* aqueous oxidation of the Si-H bond of Si(OSiH3)2(SiH3)-H (a cluster model of silicon's native oxide) by HO2⁻, 1 M etchant, +3 explicit H2O, multi-step oxidation: ωB97M-V/C-PCM//B3LYP-D4 (remark: this method missed its lab check; no saddle was found, so a constrained structure stands in for it; in ωB97M-V/SMD it lies below a neighboring minimum, so is no barrier from that side) Gibbs energy of the first transition state relative to the separated reactants (Si-O forms, 25 °C) 25.3 kJ/mol
* gaseous ReOF, name: fluorooxorhenium: binary-encounter-Bethe (BEB) theory on Hartree-Fock orbitals with an ωB97M-V threshold (remark: not checked against measurements; Hartree-Fock's electronic state may differ from DFT's) total electron-impact ionization cross section at 70 eV 6.69 Å², total electron-impact ionization cross section at 100 eV 6.82 Å², total electron-impact ionization cross section at 200 eV 5.87 Å², total electron-impact ionization cross section at 500 eV 3.70 Å², total electron-impact ionization cross section at 1000 eV 2.31 Å²